Calculated properties

When tetragonal Hf2Ir2Co2InAl (P-4m2, #115) is calculated with DFT-LDA (remark: doubtful: it includes the strain energy of another functional's geometry), the energy of formation is -0.7 eV per atom.
We ran optB88-vdW on orthorhombic Ag3PSe4 (Pmn21, #31) (remark: doubtful: it includes the strain energy of another functional's geometry) and found that its energy of formation is -0.1 eV per atom.
We ran HSE06 hybrid DFT on Au6Si (R-3m) and found that its energy of formation is 0.1 eV per atom.
When tetragonal TlNa2AgO2 (I4/mmm, #139) is calculated with DFT-LDA, the energy of formation is -1.0 eV per atom.
When orthorhombic CaPbSn2Te4 (Imma, #74) (62% unlike-species pairs, Imma ordering) is calculated with mBEEF (remark: doubtful: it includes the strain energy of another functional's geometry), the energy of formation is -0.6 eV per atom.
When tetragonal CoNi2Ga (P4/mmm, #123) is calculated with MACE-MPA-0 (machine-learned potential), the energy of formation is -0.2 eV per atom.
When C4H10Se (P1) is calculated with PET-OMat-S+D3(BJ) (machine-learned potential), the energy of formation is -0.2 eV per atom.
When cubic Sc2Ti2O7 (Fd-3m, #227) is calculated with GGA-PBEsol, the energy of formation is -3.3 eV per atom.